Computed values

1. hexagonal BaN6 (P63/m, hexagonal): r2SCAN meta-GGA magnetic moment 0.29 μB per atom